First-principles data

According to r2SCAN, Mo<sub>2</sub>Nb<sub>5</sub>W<sub>5</sub> (C2/m) has an EFG tensor eigenvalue V<sub>zz</sub> for Mo of 1.28 ×10²¹ V/m², an EFG asymmetry (Mo) of 0.10, an absolute value of the nuclear quadrupole coupling constant of molybdenum of 0.679 MHz and a highest ν<sub>NQR</sub>(Mo) of 0.203 MHz.

At the r2SCAN+rVV10 level, Ag<sub>2</sub>Br<sub>6</sub>Cs<sub>2</sub>Pb (C2/m) shows a VB1–VB2 splitting of 0.39 eV.

At the r2SCAN level, CuNi<sub>6</sub>Zn<sub>5</sub> (Immm) shows a mean atomic volume of 11.4 A^3/atom.

According to r2SCAN, V2Mo2Al3 (R-3m) has an average net Bader charge per V atom of 0.49 e, an average net Bader charge per Mo atom of -1.32 e and an average net Bader charge per Al atom of 0.55 e.

According to r2SCAN+rVV10, Br<sub>2</sub>HY (R3m) has an Y–H nearest-neighbor distance of 2.20 Å and an Y–Br nearest-neighbor distance of 2.92 Å.

According to r2SCAN, InIrRhTi (I-4m2) has a CIELAB lightness L* of 77, an a* of 2, a b* (CIELAB color) of -3 and a chroma (C*<sub>ab</sub>) of 4.

At the r2SCAN level, Ca2Mg2Cu (Ibam) shows a formation energy from the elements of -0.06 eV atom⁻¹.

According to r2SCAN, Cs2EuF6 (P-3m1) has a 2p-projected electron count per F site in the occupied bands of 5.5 and a F 2p-band center vs. VBM (occupied states) of -1.28 eV.